Computed values

Q: What does r²SCAN+rVV10 give for Ca35ZrN12Te18 (P1, triclinic) (remark: the magnetic order is undecided)?
A: The magnetization M is 0.00 μB/atom.

Q: What does r²SCAN+rVV10 give for LiBaYTe3 (Cmcm, orthorhombic)?
A: The magnetization M is 0.00 μB/atom.

Q: What does r2SCAN meta-GGA give for SrMg8Al4 (I4/mmm, tetragonal)?
A: The magnetization M is 0.00 μB/atom.

Q: What does r2SCAN meta-GGA give for SrCa3Cu (P2_1/m, monoclinic)?
A: The magnetization M is 0.00 μB/atom.

Q: What does DFT (PBEsol) give for ScVB4 (P6/mmm)?
A: The magnetization M is 0.00 μB/atom.

Task: estimate the r²SCAN+rVV10 result for Y4AgSe3 (R-3m, rhombohedral).
Answer: magnetization M 0.00 μB/atom

Task: estimate the r2SCAN meta-GGA result for Ni3Ir (Pnma, orthorhombic).
Answer: magnetization M 0.67 μB/atom

Q: What does r2SCAN meta-GGA give for Ba3MgTaNbO9 (P3m1, trigonal)?
A: The magnetization M is 0.00 μB/atom.